1. orthorhombic LaScSe₂O₂ (Aea2): DFT (LDA) (remark: doubtful: it includes the strain energy of another functional's geometry) ΔE_mix vs. Cmce ScSeO and Cmce LaSeO 68.72 meV atom⁻¹